Calculated properties

Compound & Space group & Theory & Mean density of states in a window of roughly ±0.4 eV centred on E$_{F}$ [states/eV per atom] & Maximum local spin moment [μB] \\
\hline
O4 Pb1 Ru1 & Cmmm, orthorhombic & PBE & 0.394 & 1.362 \\